Calculated properties

At the r2SCAN level, the zirconium titanium oxide Zr4TiO5 (C2/m, #12) shows a cell volume per atom of 13 Å³/atom.
According to SevenNet-0 (machine-learned potential), Ba2Cu2S3O (Fmmm, #69) has a cell volume per atom of 23 Å³/atom.
According to PBEsol, Cu2MgSnSTe3 (Cm, #8) has a cell volume per atom of 27 Å³/atom.
According to r2SCAN, the Pt-Ni compound Pt5Ni (Pm, #6) (remark: doubtful) has a cell volume per atom of 15 Å³/atom.